Computed values

H2Si2CO3 (P21) by HSE -> formation energy per atom -1.74 eV atom⁻¹
Hg3Te2At2 (R-3m) by r2SCAN+rVV10 -> formation energy per atom -0.17 eV atom⁻¹
Ti2FeCoSb2 (P-4m2) by GGA-PBE -> formation energy per atom -0.50 eV atom⁻¹
K2Pt (I4/mcm) by r2SCAN+rVV10 -> formation energy per atom 0.03 eV atom⁻¹
La3CoN5 (I4/mcm) by r²SCAN -> formation energy per atom -0.92 eV atom⁻¹
HoScO2Br2 (P2/c) by r2SCAN+rVV10 -> formation energy per atom -3.17 eV atom⁻¹
LiAs (lithium monoarsenide) (P2_1/c) by r²SCAN -> formation energy per atom -0.57 eV atom⁻¹
MnMoO4·H2O (C2/c) by r2SCAN+U+rVV10 -> formation energy per atom -1.70 eV atom⁻¹